| Compound | Symmetry | Case | Functional | Remark | Result |
|---|---|---|---|---|---|
| InAl6N7 | R3m | -0.5% uniaxial strain along [0001] | SevenNet-0+D3(BJ) (machine-learned potential) | - | volume per atom 11 Å³ per atom |
| CeSnO4 | P4/mmm | -3% biaxial strain in the (001) plane | rVV10+U+SOC | - | minimum optical phonon frequency ω_min at the Γ point (imaginary modes negative) -291.3 cm^-1 |
| YIn₄P₅ | I4̄m2 | - | r2SCAN+D3(BJ)-ATM | - | E_f -0.5 eV/atom |
| TaSi | I4₁/amd | - | DFT (PBEsol) | - | calculated electronic band gap 0.0 eV |
| Rb₃AlGa₂O₆ | C2/m | - | HSE06 hybrid DFT | - | me* 0.32 mₑ |
| MgCd₃S₂Te₂ | P3m1 | - | MACE-MPA-0 (machine-learned potential) | - | E_f -0.7 eV/atom |
| PTe | I4/mmm | - | HSE06 hybrid DFT | without LO-TO splitting | ω_max(Γ) 412 cm^-1 |
| LuSi₂TaO₈ | I4̄ | - | PBE0 | - | calculated electronic band gap 5.8 eV |
| ScAl₃N₄ | Pm | - | DFT (PBEsol) | - | calculated direct gap Eg,dir 3.706 eV |
| AuAg | Pmma | - | PBEsol+D3(BJ) | - | volume per atom 16 Å³ per atom |
| SrAl₂S₂Se₂ | Cccm | - | DFT-LDA | - | E_f -1.4 eV/atom |
| RbKSb2F8 | C2 | - | HSE06 hybrid DFT | - | calculated direct gap Eg,dir 5.782 eV |